DFT results

crystal, symmetry, system, theory, remark, "energy of H2's fragments side by side by a learned potential, which relaxed the structures [eV]"
palladium copper antimonide Pd12Cu3Sb4, No. 176, (0001) surface, "PET-MAD, on structures that it relaxed and DFT didn't", "on (0001), next to Cu and Pd", -0.71
ZnMn3Sc8O16, P-4m2, (001) surface, "PET-MAD, on structures that it relaxed and DFT didn't", "on (001), next to Mn and O", 1.08
RbRa27In24OSe19, Cm, (001) surface, "PET-MAD, on structures that it relaxed and DFT didn't", "on the Ra2Se side of (001), next to O and Ra", -0.40